Simulation summary

1. Ba2Pd2Sb (C2/c): r2SCAN+rVV10 colour CIELAB (L*) 70, colour CIELAB (a*) 3, colour CIELAB (b*) 1, colour CIELAB (C*) 3
2. Sc3Zr2Sb3 (P63/mcm): DFT (r2SCAN) colour CIELAB (L*) 71, colour CIELAB (a*) -1, colour CIELAB (b*) 3, colour CIELAB (C*) 3